Q: What does LAK give for L12-ordered CrPt3?
A: The net magnetization is 0.83 μB per atom.
In experiments on it, the saturation moment per atom is 0.545 μB (Cu3Au type, 0 K, ordered state).

Q: What does PBEsol give for CaCuF6 (R-3, No. 148) ((0001) in-plane biaxial strain of -1.6%)?
A: The net magnetization is 0.12 μB per atom.

Q: What does HSE06 give for Cu3MoTi4 (P4/mmm, No. 123)?
A: The net magnetization is 0.30 μB per atom.

Q: What does r2SCAN give for Fe3Ge (Pm-3m)?
A: The net magnetization is 1.95 μB per atom.
Measurements on Fe3Ge (Pm-3m) find a saturation moment per atom of 1.65 μB (cubic).

Q: What does HSE12s give for Ni2Pt7 (P-31m, No. 162) ((11-20) in-plane biaxial strain of +1.6%)?
A: The net magnetization is 0.63 μB per atom.

Q: What does MS1 give for Au2Ti (I4/mmm, No. 139) ([100] axis strained uniaxially by +2.4%)?
A: The net magnetization is 0.15 μB per atom.

Task: estimate the PBEsol result for MnRu3Sn8 (P422, No. 89).
Answer: net magnetization 0.26 μB per atom

Task: estimate the r2SCAN result for magnetite (Fe3O4) (Fd-3m).
Answer: net magnetization 2.00 μB per atom
In experiments on it, the saturation moment per atom is 0.586 μB (approximate).